PBEsol run on monoclinic InGaB4As6 (space group Cm) finished: average volume per atom = 16.9 Å³ per atom
PBEsol run on Ru2CoNi2Al3 (space group R3m) finished: cell parameter a = 4.094 angstrom, length of lattice vector c = 20.15 angstrom, mass per unit volume = 7.827 g/cm^3, average nearest-neighbour interatomic distance = 2.490 angstrom, shortest Ru–neighbor distance in the first coordination shell = 2.459 angstrom, distance from ruthenium to the furthest atom in its first coordination sphere = 2.902 angstrom
PBEsol run on tetragonal Fe3GaTl2 (space group P4/mmm) finished: elastic constant C13 = 83.36 GPa, elastic constant C33 = 117.5 GPa, elastic constant C44 = 34.73 GPa, Poisson's ratio (Voigt–Reuss–Hill average) = 0.374, longitudinal sound velocity vl (polycrystalline) = 3.457 km/s, polycrystalline transverse sound velocity = 1.553 km/s
r²SCAN run on rhombohedral Sr8TiRuO12 (space group R-3) finished: net magnetic moment μ = 0.09 μ_B/atom